{"formula": "Y2HfZrN4", "sg": "P2/m, No. 10", "case": "neutral Zr antisite on the Hf site, 32-atom supercell, referenced to the pure elements", "xc": "PBEsol", "defect formation energy [eV]": 0.0}
{"formula": "TaW3MoN5", "sg": "P3m1", "case": "neutral Mo-on-W antisite (site 1 of 3), 40-atom cell, from the pure elements", "xc": "r2SCAN+D3(BJ)-ATM", "defect formation energy [eV]": -0.5}
{"formula": "In3Ga2P4As", "sg": "Cm, No. 8", "case": "neutral In antisite on the Ga site (site 1 of 2), 30-atom supercell, referenced to the pure elements", "xc": "HSE06", "remark": "doubtful: it includes the strain energy of another functional's geometry", "defect formation energy [eV]": 0.3}
{"formula": "HfTe", "sg": "P-6m2, No. 187", "case": "neutral Te interstitial, tellurium-rich, 36 atoms/cell", "xc": "r2SCAN", "defect formation energy [eV]": 5.2}